{"formula": "amorphous In2O3", "case": "O atom (bonded to 3 In at 2.03 to 2.12 Å), defect-free, quenched sample 6", "xc": "HSE06 on r2SCAN geometries", "remark": "such values missed their lab check; a learned potential made the glass", "¹⁷O quadrupolar coupling constant C_Q [MHz]": 5.89}
{"formula": "HfF4(100) with an extra HfF4 formula unit", "case": "reaction Hf* + CO(g) → Hf(CO)* at the added Hf atom (originally bonded to 6 F), 1.52 nm² slab cell", "xc": "RPBE//r2SCAN+rVV10", "remark": "not checked against measurements", "energy change on ligand uptake [eV]": -0.15}
{"formula": "Ge(100)-(2×1), with one OH and one H on each dimer, and every OH on the same side of the row", "case": "band of the antisymmetric Si-C stretch of CH3 bonded to Si (mixed with the rock of CH3 bonded to Si; one mode per cell) at the reacting site after the step O-H* + SiMe3(NMe2) → O-SiMe3* + HNMe2, 1.3 nm² cell", "xc": "DFT-PBEsol", "remark": "the product may have lower forms", "⟨d⟩ of the stretching bonds [Å]": 1.867}
{"formula": "amorphous In-Ga-Zn oxide (In:Ga:Zn = 2:3:1)", "case": "O atom (bonded to 2 In and 1 Ga; 3.96 Å from the defect) at interstitial H (charge -1; as a hydroxyl; nearest metals Ga at 2.4 Å, Ga at 2.5 Å, In at 2.6 Å, Ga at 2.8 Å and In at 3.2 Å)", "xc": "DFT (r2SCAN)", "remark": "such values missed their lab check; a learned potential made the glass; the structure isn't a minimum in HSE06; metals trap two of the electrons, and in HSE06 such forms are almost never as stable as charge +1", "¹⁷O quadrupolar coupling constant C_Q [MHz]": 5.60, "quadrupolar asymmetry": 0.48}
{"formula": "gaseous InPhCl2", "case": "name: dichloro(phenyl)indium", "xc": "CCSD(T)//ωB97X-D3(BJ)", "remark": "not checked against measurements", "vertical ionization energy [eV]": 9.79, "adiabatic ionisation energy [eV]": 9.43, "vertical electron affinity (VEA) [eV]": 0.43, "AEA [eV]": 1.75, "VDE (anion) [eV]": 2.77}
{"formula": "β-phase ZrF4(-111)", "case": "ligand transfer F* + AlCl(CH3)2 → Cl* + AlF(CH3)2, which hands Cl to a top Zr atom (originally bonded to 6 F), 1.80 nm² slab cell", "xc": "ωB97M-V//r2SCAN+rVV10", "remark": "not checked against measurements", "reactant adsorption energy before reaction (negative means binding) [eV]": -1.34, "reaction energy from the separated reactants to the separated products [eV]": 0.08, "energy of reaction from the isolated reactants to the adsorbed products, without desorption [eV]": -1.40, "energy of the desorbed gaseous product relative to its adsorbed state [eV]": 1.48}
{"formula": "ferroelectric orthorhombic hafnium oxide", "case": "H interstitial neighboring Al incorporated on the Hf sublattice, charge -1, spin 1/2, about C1 symmetry, nucleus: H with 1 O at 0.98 Å and 1 Hf at 2.38 Å, part of the defect, 2.74 Å from the atom with the most spin", "xc": "hybrid DFT (HSE06)", "remark": "this charge is never the stable one; the electron may be partly the host's own", "¹H A-tensor principal component of least magnitude [MHz]": 18.0, "¹H principal hyperfine coupling constant (intermediate in magnitude) [MHz]": 18.9, "¹H A-tensor principal component of greatest magnitude [MHz]": 23.3}
{"formula": "reaction Ti(CH3)Cl3* → Ti(CH2)Cl3* + H* on Al-terminated γ-TiAl(110) precovered with 8.8 CH3 per nm²", "case": "slab cell with a surface area of 1.37 nm²", "xc": "r2SCAN+rVV10//rev-vdW-DF2", "remark": "the same calculation in rev-vdW-DF2 missed its lab check on clean surfaces' barriers; the surface itself rearranges; the layer has a lower arrangement that the search missed; the search may have missed a lower arrangement of the layer; may include a further rebuilding of the surface; the layer is metastable; only an estimate, as no saddle converged; the slab's lower magnetic state isn't used", "activation barrier relative to the adsorbed reactant [eV]": 1.36}
{"formula": "otherwise H-saturated Si(111)", "case": "reaction AsH2C(CH3)3(g) → AsHC(CH3)3* + H* (dissociative adsorption) at two neighbouring top atoms (bare Si and bare Si), in-plane supercell area 1.15 nm²", "xc": "r2SCAN+rVV10", "ZPE shift of the forward reaction barrier, from the adsorbed state [eV]": -0.07, "change in the transition-state energy on including ZPE, versus separated reactants [eV]": -0.05, "change in the pre-reaction adsorption energy on including ZPE [eV]": 0.02, "change in zero-point energy from the separated reactants to the product [eV]": 0.02}
{"formula": "a-InGaZnO (In:Ga:Zn = 1:1:2)", "case": "O atom (neighbours Zn at 2.15 Å (which has 4 O), In at 2.15 Å (6 O), In at 2.17 Å (6 O), In at 2.18 Å (4 O); 3.43 Å from the defect) at an O vacancy holding one H (charge 0; as H on metal; the missing O was bonded to 3 In and 1 Zn; nearest metals Zn at 1.9 Å, In at 2.0 Å, In at 2.3 Å, In at 2.6 Å and Zn at 3.7 Å)", "xc": "DFT (r2SCAN)", "remark": "a learned potential made the glass; it may ionize in a larger cell; this form is never the stable one in HSE06", "s-projected atomic spin population (PAW sphere) [electrons]": 0.008, "p spin population ρp inside the atom's PAW sphere [electrons]": 0.047}
{"formula": "2H-MoS2", "sg": "P63/mmc", "case": "P on S's site next to a vacancy of Mo, 2H polytype, at the measured lattice, charge -3, atom: S with 1 P at 2.08 Å and 2 Mo at 2.42 Å, 1.9 Å from the defect", "xc": "HSE06 ΔSCF on r2SCAN geometries", "remark": "such values missed their lab check, which had only other elements; an unsure alignment", "S 2p core-level shift relative to the perfect crystal [eV]": -0.81}
{"formula": "SiH4 adsorbed on Si-terminated NiSi2(111) precovered with 7.8 Cl per nm²", "case": "1.15 nm² cell", "xc": "optB88-vdW//rev-vdW-DF2", "remark": "the same calculation in rev-vdW-DF2 missed its lab check on clean surfaces", "adsorption energy E_ads (negative = bound) [eV]": -0.21, "E_ads − E_ads(clean surface), positive if weaker [eV]": 0.05}
{"formula": "alpha-quartz germanium dioxide", "sg": "#152", "case": "Y incorporated on the Ge sublattice neighboring N incorporated on the O sublattice, charge +1, spin 1/2, about C1 symmetry, nucleus: Ge with 4 O at 1.70 to 1.84 Å, 2.73 Å from the atom with the most spin", "xc": "PBEsol on HSE06 geometries", "remark": "a lower, rearranged state exists; the isotropic part lacks core polarization", "isotropic hyperfine coupling A_iso of the ⁷³Ge nucleus [MHz]": 5.83, "anisotropic ⁷³Ge hyperfine coupling constant b (A∥ = a + 2b) [MHz]": -0.30}
{"formula": "surface reaction CH3OH_ads → CH2OH_ads + H_ads on Mo(110) with 8.9 × 10¹⁴ cm⁻² of preadsorbed Cl", "case": "slab cell with a surface area of 1.12 nm²", "xc": "harmonic transition-state theory on RPBE//rev-vdW-DF2", "remark": "the layer rearranges into a higher form than its reference, and a lower one may exist; the reactant is unbound in this method, so this means little", "log₁₀ of the forward rate constant kf (s⁻¹) at 200 °C": -12.9, "log₁₀ of the forward rate constant kf (s⁻¹) at 300 °C": -8.8, "log₁₀ of the forward rate constant kf (s⁻¹) at 400 °C": -6.0}
{"formula": "gas-phase dissociation Zr(NMe2)(OH)2⁺ → Zr(OH)2 + NMe2⁺ (rearranged)", "xc": "ωB97M-V//ωB97X-D3(BJ)", "remark": "not checked against measurements; a ground state's spin is unsure", "energy of dissociation at 0 K [eV]": 3.95}
{"formula": "bare Pt(111)", "case": "surface Pt atom (bonded to 9 Pt, and to As of the adsorbate; 0.1 Å above the adsorbate-free surface's top heavy atom; one of 2 alike) beside reacted AsH3 (split into As (on Pt) and 3 × H (on Pt)), coverage 0.94 per nm²", "xc": "PBEsol ΔSCF on r2SCAN+rVV10 geometries", "remark": "its lab check passed, but had no case like this; other products may be lower", "binding energy of the Pt 4f7/2 photoemission line (zero at the Fermi level, calibrated using one measured line) [eV]": 71.31, "ΔBE(Pt 4f7/2) vs. the substrate peak [eV]": 0.25}
{"formula": "amorphous In-Zn mixed oxide with a molar In-to-Zn ratio of 1:5", "case": "O atom (bonded to 1 In and 3 Zn; 3.04 Å from the defect) at an O vacancy with one H 2.7 Å away (charge -1; as H on metal; the missing O was bonded to 4 Zn; the metals nearest to the vacant site are Zn at 1.6 Å, Zn at 1.7 Å, Zn at 1.7 Å, Zn at 2.8 Å and Zn at 3.1 Å)", "xc": "DFT (r2SCAN)", "remark": "such values missed their lab check; a learned potential made the glass; metals trap two of the electrons, and in HSE06 such forms are almost never as stable as charge +1", "¹⁷O quadrupolar coupling constant C_Q [MHz]": 2.63, "quadrupolar asymmetry": 0.55}
{"formula": "amorphous Ga-Zn mixed oxide with a molar Ga-to-Zn ratio of 2:1", "case": "O atom (bonded to 2 Ga and 2 Zn; 2.98 Å from the defect) at an O vacancy holding one H (charge -1; as H on metal; the missing O was bonded to 3 Ga; nearest metals Ga at 1.2 Å, Ga at 1.8 Å, Ga at 2.8 Å, Ga at 2.9 Å and Zn at 3.5 Å)", "xc": "HSE06 on r2SCAN geometries", "remark": "such values missed their lab check; a learned potential made the glass; metals trap two of the electrons", "¹⁷O quadrupolar coupling constant C_Q [MHz]": 2.18}
{"formula": "first transition structure for hydrolytic Si–N bond scission aided by NH3 in Si(NHSiH3)2(NH2)-NH2 (a molecular model of silicon nitride) in aqueous medium", "case": "3 further explicit waters, etchant at 1 mol/L, associative path; at this point: Si-O forms and H transfer", "xc": "B3LYP-D4/C-PCM", "Si-N bond distance (bond to the leaving group) [Å]": 1.822, "magnitude of the imaginary wavenumber [1/cm]": 663, "length of the forming Si–O bond [Å]": 2.013, "angle of the bond being formed to the leaving-group bond [degrees]": 175}
{"formula": "methanol on the bare GaSb(110) surface", "case": "associative (non-dissociative) adsorption at 0.63 nm⁻²", "xc": "RPBE-D3//r2SCAN+rVV10", "remark": "the same calculation in r2SCAN+rVV10 missed its lab check", "adsorption energy (negative if bound) [eV]": -0.64}
{"formula": "an interstitial O2 molecule in amorphous In-Ga-Zn oxide (In:Ga:Zn = 4:1:1)", "xc": "hybrid DFT (HSE06)", "remark": "a learned potential made the glass; not checked against measurements; it may sooner change its charge at most sites; a lower hop is often missed; one hop doesn't show how mobile it is; the sites that gave a value needn't be typical", "standard deviation across sites next to voids of the minimum single-jump diffusion barrier of O2 (q = 0) [eV]": 0.88}
{"formula": "OH-terminated α-cristobalite SiO2(101) bearing 4.9 single Si–OH groups per square nanometer", "case": "O atom (in C6H15O6Si; bonded to C and O) of the adsorbed product of the step O-Si(OEt)3* + O3 → O-Si(OEt)2(OCHMe-OOOH)* (earlier: Si(OEt)4 binds at O-H and loses OEt as EtOH), coverage = 0.61/nm2", "xc": "r2SCAN ΔSCF on r2SCAN+rVV10 geometries", "remark": "not checked against measurements; the product may have lower forms", "O 1s BE shift (reference: O attached to O in O3 vapor) [eV]": -2.25, "O 1s initial-state shift vs O bound to O in gaseous O3 [eV]": -0.62, "core-hole relaxation part of ΔEB(O 1s) w.r.t. O bound to a neighbouring O in gas-phase O3 [eV]": -1.63}
{"formula": "a-InGaZnO (In:Ga:Zn = 4:2:3)", "case": "O atom (bonded to 2 In, 1 Ga and 1 Zn; 3.08 Å from the defect) at an O vacancy with one H 2.2 Å away (charge -1; as H on metal; the missing O was bonded to 1 In, 1 Ga and 2 Zn; the metals nearest to the vacant site are Zn at 1.4 Å, Ga at 1.5 Å, Zn at 2.0 Å, In at 2.4 Å and Zn at 3.4 Å)", "xc": "DFT (r2SCAN)", "remark": "not checked against measurements; a learned potential made the glass; it may ionize in a larger cell; metals trap two of the electrons, and in HSE06 such forms are almost never as stable as charge +1; without the cell's charged background, about 0.2 eV higher per unit of positive charge; with the core hole its sign may differ", "initial-state O 1s core-level binding energy shift relative to the O average in the defect-free film [eV]": 0.00, "ΔEB(O 1s, initial state) with respect to the same site in the defect-free cell [eV]": -0.19}
{"formula": "reaction of WCl3F2 with HF to form WCl2F3 and HCl in the gas phase", "xc": "transition-state theory with Eckart tunneling on ωB97M-V//ωB97X-D3(BJ)", "remark": "this method missed its lab check on rates; overstated, as the saddle lies below the reactants; strong spin-orbit coupling is left out", "common logarithm of the high-pressure limiting rate coefficient in cm³ molecule⁻¹ s⁻¹ at 100 °C": -10.4, "common logarithm of the high-pressure limiting rate coefficient in cm³ molecule⁻¹ s⁻¹ at 200 °C": -11.0, "common logarithm of the high-pressure limiting rate coefficient in cm³ molecule⁻¹ s⁻¹ at 300 °C": -11.4, "common logarithm of the high-pressure limiting rate coefficient in cm³ molecule⁻¹ s⁻¹ at 400 °C": -11.6}